Computed values

Q: What does PBE+D3(BJ) give for ZrSSe (space group P-3m1) (on the lattice of SnSSe) (remark: doubtful)?
A: The direction-averaged optical dielectric constant is 11.61.

Q: What does GGA-PBE give for HgTe (space group P3221) (+1% biaxial strain in the (0001) plane) (remark: doubtful)?
A: The direction-averaged optical dielectric constant is 13.35 and the polarization-averaged long-wavelength refractive index is 3.653.
Experiment gives unstrained HgTe (F-43m) an electronic permittivity of 15.1 and a refractive index of 3.7.

Q: What does GGA-PBE give for rhombohedral cesium germanium chloride (space group R3m) (-1.5% biaxial strain in the (0001) plane) (remark: doubtful)?
A: The direction-averaged optical dielectric constant is 3.792 and the polarization-averaged long-wavelength refractive index is 1.947.

Task: estimate the GGA-PBEsol result for In2Ga3AlP6 (space group P3m1) (remark: doubtful).
Answer: direction-averaged optical dielectric constant 10.26 and polarization-averaged long-wavelength refractive index 3.203